Calculated properties

Compound; Symmetry; experiment; Method; Result
Ag3Bi3AuSb; Pmm2; -; PBEsol; "calculated density 10.83 g cm⁻³; mean nearest-neighbor separation 2.953 Å; cell parameter a 4.401 Å; unit-cell parameter b 10.03 Å; unit-cell edge length c 4.410 Å; mean first-shell distance at the Bi site 3.352 Å"
orthorhombic CuMnCl4; Cmmm; -; PBEsol; "calculated density 3.618 g cm⁻³; ⟨d⟩ from the Mn site to its 6 NNs 2.415 Å"
hexagonal ScHO2; P63/mmc; ScHO2 (orthorhombic, Cmcm): density = 3020 kg/m³; r²SCAN+D3(BJ); "calculated density 3.238 g cm⁻³; mean nearest-neighbor separation 1.435 Å; cell parameter a 3.209 Å; unit-cell edge length c 8.969 Å; shortest Sc–X distance (X any atom) 2.123 Å"
monoclinic ordered ScGa0.5Al0.5O3; Cm; -; PBEsol; "calculated density 4.084 g cm⁻³; mean nearest-neighbor separation 1.859 Å; cell parameter a 12.70 Å; unit-cell parameter b 3.140 Å; unit-cell edge length c 5.892 Å; β angle of the conventional unit cell 102.0 deg"